Compound	Symmetry	Case	Method	Remark	Result
luzonite-type Ga3AlAs4	-	interstitial N atom, ordered alloy	DFT-r2SCAN	the spin is unsure; a lower state may be missing	number of unpaired electrons in the 0 charge state 1; number of unpaired electrons in the -1 charge state 0.0; local magnetic moment on the N atom in charge state 0, within its PAW sphere 0.06 μ_B
2H-MoSe2	-	interstitial Co atom	r2SCAN+rVV10	a lower state may be missing	number of unpaired electrons in the +1 charge state 2; number of unpaired electrons in the 0 charge state 1; number of unpaired electrons in the -1 charge state 0.0; local magnetic moment on the Co atom in charge state +1, within its PAW sphere 1.66 μ_B; local magnetic moment on the Co atom in charge state 0, within its PAW sphere 0.93 μ_B
Ge4SeS3	P-1, no. 2	vanadium substituting for Ge, ordered alloy, Wyckoff position 2i, coordinated by 3 S at an average distance of 2.44 Å	r2SCAN+rVV10	-	number of unpaired electrons in the +1 charge state 2; number of unpaired electrons in the 0 charge state 3; local magnetic moment on the V atom in charge state +1, within its PAW sphere 2.01 μ_B; local magnetic moment on the V atom in charge state 0, within its PAW sphere 2.49 μ_B
Ga3AlP4	P-43m, no. 215	interstitial Ti atom, ordered alloy	DFT-r2SCAN	a lower state may be missing; the spin is unsure	number of unpaired electrons in the +4 charge state 0.0; number of unpaired electrons in the +3 charge state 1; number of unpaired electrons in the +2 charge state 2; number of unpaired electrons in the +1 charge state 3; number of unpaired electrons in the 0 charge state 2; number of unpaired electrons in the -1 charge state 1
ferroelectric LiNbO3	R3c	Sc on Li's site	DFT-r2SCAN	-	number of unpaired electrons in the +2 charge state 0.0; number of unpaired electrons in the +1 charge state 1
MgZn3Se4	P-43m, no. 215	P substituting for Mg, ordered alloy	DFT-r2SCAN	-	number of unpaired electrons in the +3 charge state 0.0; number of unpaired electrons in the +2 charge state 1; number of unpaired electrons in the +1 charge state 0.0; number of unpaired electrons in the 0 charge state 1; number of unpaired electrons in the -1 charge state 0.0; local magnetic moment on the P atom in charge state +2, within its PAW sphere 0.12 μ_B
MgZnO2	Pmc2_1, no. 26	Sn substituting for Mg, ordered alloy	DFT-r2SCAN	-	number of unpaired electrons in the +2 charge state 0.0; number of unpaired electrons in the +1 charge state 1; number of unpaired electrons in the 0 charge state 0.0; local magnetic moment on the Sn atom in charge state +1, within its PAW sphere 0.16 μ_B
InAl3As4	P-43m	interstitial Ti, an ordered alloy	DFT-r2SCAN	the spin is unsure; a lower state may be missing	number of unpaired electrons in the +4 charge state 0.0; number of unpaired electrons in the +3 charge state 1; number of unpaired electrons in the +2 charge state 2; number of unpaired electrons in the +1 charge state 3; local magnetic moment on the Ti atom in charge state +3, within its PAW sphere 0.77 μ_B; local magnetic moment on the Ti atom in charge state +2, within its PAW sphere 1.47 μ_B